DFT results

adsorbate-free W(110) surface, ordered monolayer of the phosphonic acid C18H39O3P (R-PO(OH)2 → RPO3H* + ½ H2, R = octadecyl), coverage 4.72 molecules nm⁻², 1 per surface cell by optB88-vdW on rev-vdW-DF2 geometries (remark: this kind of calculation missed its lab check; such changes were mostly too negative; noisy by about 0.05 eV) => ΔΦ -3.13 eV
bare anatase TiO2(101), ordered monolayer of the carboxylic acid C12H22O2 (R-COOH → RCOO* + H*, R = undec-10-enyl, H* on a surface anion), 2.58 molecules per nm², 1 per cell by BEEF-vdW on rev-vdW-DF2 geometries (remark: this kind of calculation missed its lab check; such changes were mostly too negative) => work function shift relative to the uncoated surface, from the vacuum potential step in the absence of band bending -1.21 eV
bare tetragonal SrTiO3(001), TiO2-ended, ordered monolayer of the alcohol C10H5F17O (R-OH → RO* + H*, R = 1H,1H,2H,2H-perfluorodecyl, H* on a surface anion), coverage 3.3 molecules nm⁻², 1 per surface cell by rev-vdW-DF2 (remark: this kind of calculation missed its lab check; such changes were mostly too negative) => work function shift relative to the uncoated surface, from the vacuum potential step in the absence of band bending 0.47 eV
bare Au(111), ordered monolayer of the carboxylic acid C13H10O2 (R-COOH → RCOO* + ½ H2, R = biphenyl-4-yl), 4.58 molecules per nm², 2 per cell by r2SCAN+rVV10 on rev-vdW-DF2 geometries (remark: this kind of calculation missed its lab check; such changes were mostly too negative; without the herringbone reconstruction) => ΔΦ -1.05 eV